Simulation summary

compound & method & remark & insulator density [g/cm³] & insulator's optical permittivity \\
\hline
amorphous Si1O1.22N0.52 on monolayer MoSe2 & DFT (r2SCAN) & a learned potential made the glass; this method failed its lab check & 2.412 & 2.592 \\